GeSb2SeTe3 (R3m), sheet, 1 layer
functional: r2SCAN+rVV10
remark: doubtful: it includes the strain energy of another functional's geometry
formation energy: -0.05 eV atom⁻¹

SnZnPAs (Cc)
functional: PET-OMAD-S (machine-learned potential)
lowest ω$_{opt}$(Γ) (< 0 if imaginary): 65.55 cm⁻¹

PdNiGeSi (P21), (001) surface, 16.7 Å film
functional: LDA
remark: doubtful: it includes the strain energy of another functional's geometry
surface energy per unit area: 1.23 J m-2

Al2SbAs (P-4m2), neutral Li interstitial, 32-atom cell
functional: r2SCAN+D3(BJ)-ATM
remark: doubtful
net spin magnetisation per cell: 0.222 μB
maximum local spin moment: 0.004 μB

Na2LiF3 (P-3m1), neutral Na vacancy, 24-atom cell, from the pure elements
functional: PBE
energy of formation: 5.87 eV

ordered PtPdSe$_2$Te$_{1.5}$S$_{0.5}$, ultrathin sheet
functional: MS2
remark: doubtful
ionization energy: 5.36 eV

HfSSe (C2/m), ultrathin sheet, 1 layer
functional: r2SCAN
theoretical minimum direct band gap: 1.003 eV

MoSi$_3$C$_4$ (Cm)
functional: PBE
N(E) within ~0.4 eV of E$_F$: 0.233 states/eV per atom